We ran r2SCAN+rVV10 on rhombohedral potassium lanthanum selenide (KLaSe2) (R-3m) and found that its mean Bader charge (K) is 0.80 e, its mean Bader charge (La) is 1.86 e and its mean Bader charge (Se) is -1.33 e.

When hexagonal Sc4PbC2S (P-6m2) is calculated with r²SCAN, the mean Bader charge (Sc) is 1.71 e, the mean Bader charge (Pb) is -1.00 e, the mean Bader charge (C) is -2.22 e and the mean Bader charge (S) is -1.40 e.

When La3CrIn3Ge2 (P-62m) is calculated with r²SCAN, the mean Bader charge (La) is 1.36 e, the mean Bader charge (Cr) is 0.02 e, the mean Bader charge (In) is -0.45 e and the mean Bader charge (Ge) is -1.37 e.

We ran r²SCAN on Ti3NbGa2 (P4/mmm) and found that its mean Bader charge (Ti) is 0.96 e, its mean Bader charge (Nb) is -0.62 e and its mean Bader charge (Ga) is -1.13 e.

We ran r²SCAN on rhombohedral bismuth niobium selenide (BiNbSe2) (R-3m) and found that its mean Bader charge (Bi) is 0.30 e, its mean Bader charge (Nb) is 1.50 e and its mean Bader charge (Se) is -0.90 e.

We ran r²SCAN on cubic cesium zinc palladium fluoride (Cs2ZnPdF6) (Fm-3m) and found that its mean Bader charge (Cs) is 0.92 e, its mean Bader charge (Zn) is 1.52 e, its mean Bader charge (Pd) is 1.29 e and its mean Bader charge (F) is -0.78 e.

We ran r²SCAN on tetragonal lanthanum nickel ruthenium arsenide (LaNiRuAs2) (P4/nmm) and found that its mean Bader charge (La) is 1.56 e, its mean Bader charge (Ni) is -0.17 e, its mean Bader charge (Ru) is -0.34 e and its mean Bader charge (As) is -0.52 e.

When monoclinic BaTeS2O8 (C2/m) is calculated with r²SCAN, the mean Bader charge (Ba) is 1.77 e, the mean Bader charge (Te) is 1.35 e, the mean Bader charge (S) is 4.05 e and the mean Bader charge (O) is -1.40 e.

When rhombohedral thallium silver oxide (TlAgO2) (R-3m) is calculated with r²SCAN, the mean Bader charge (Tl) is 1.61 e, the mean Bader charge (Ag) is 0.52 e and the mean Bader charge (O) is -1.06 e.

We ran r²SCAN on KLiMoO4·H2O (Pbca) and found that its mean Bader charge (K) is 0.89 e, its mean Bader charge (Li) is 0.90 e, its mean Bader charge (Mo) is 2.70 e, its mean Bader charge (O) is -1.15 e and its mean Bader charge (H) is 0.63 e.

We ran r²SCAN on orthorhombic Zr-Pt compound Zr3Pt (Cmcm) and found that its mean Bader charge (Zr) is 0.77 e and its mean Bader charge (Pt) is -2.32 e.

When tetragonal calcium rhodium platinum silicide (CaRhPtSi2) (I-4m2) is calculated with r²SCAN, the mean Bader charge (Ca) is 1.41 e, the mean Bader charge (Rh) is -0.83 e, the mean Bader charge (Pt) is -1.48 e and the mean Bader charge (Si) is 0.45 e.

We ran r²SCAN on orthorhombic zirconium tantalum arsenide (ZrTaAs) (Pnma) and found that its mean Bader charge (Zr) is 1.31 e, its mean Bader charge (Ta) is 0.33 e and its mean Bader charge (As) is -1.64 e.

When hexagonal Zr3NiRhAuAl3 (P-6) is calculated with r²SCAN, the mean Bader charge (Zr) is 1.60 e, the mean Bader charge (Ni) is -3.01 e, the mean Bader charge (Rh) is -2.52 e, the mean Bader charge (Au) is -2.52 e and the mean Bader charge (Al) is 1.08 e.

When Zr2BiTe (P21/c) is calculated with r2SCAN+rVV10, the mean Bader charge (Zr) is 1.26 e, the mean Bader charge (Bi) is -1.25 e and the mean Bader charge (Te) is -1.27 e.

When rhombohedral cobalt gold silicide (Co3AuSi6) (R-3m) is calculated with r²SCAN, the mean Bader charge (Co) is -1.01 e, the mean Bader charge (Au) is -0.51 e and the mean Bader charge (Si) is 0.59 e.